According to DFT-PBEsol, Th5Sn3B (#193) has a 300 K nanowire resistivity for a square cross section 8 nm on a side of 51.7 μΩ·cm.